Simulation summary

Task: estimate the DFT-r2SCAN result for HfMoW2Si4 [Pmmm].
Answer: density of states within about 0.2 eV of the Fermi level 0.543 states/eV per atom

Q: What does DFT-r2SCAN give for ScTi2AlO6 [R3]?
A: The density of states within about 0.2 eV of the Fermi level is 0.295 states/eV per atom, the spin polarisation near the Fermi level is 99.64 % and the largest spin moment on one atom is 0.840 μB.

Q: What does TASK give for hexagonal Ru$_3$Ni [P6$_3$/mmc] (under 8 GPa)?
A: The density of states within about 0.2 eV of the Fermi level is 1.113 states/eV per atom.

Q: What does DFT-r2SCAN give for Co3CuAl2 [P3m1] (at 4.5 GPa)?
A: The density of states within about 0.2 eV of the Fermi level is 0.587 states/eV per atom, the spin polarisation near the Fermi level is -42.70 % and the largest spin moment on one atom is 1.690 μB.

Task: estimate the r²SCAN+rVV10 result for Hf5Bi4 [I4/m].
Answer: density of states within about 0.2 eV of the Fermi level 0.941 states/eV per atom

Task: estimate the r²SCAN+SOC result for hexagonal Ti$_6$CuTe$_2$ [P$\bar{6}$2m].
Answer: density of states within about 0.2 eV of the Fermi level 0.586 states/eV per atom

Q: What does rSCAN give for tetragonal Pd$_5$Ag$_2$Te [I4mm] (uniaxial [001] strain of +2.4%)?
A: The density of states within about 0.2 eV of the Fermi level is 0.430 states/eV per atom.

Q: What does DFT-r2SCAN give for monoclinic ScCoTiSi$_2$ [C2/m]?
A: The density of states within about 0.2 eV of the Fermi level is 0.534 states/eV per atom.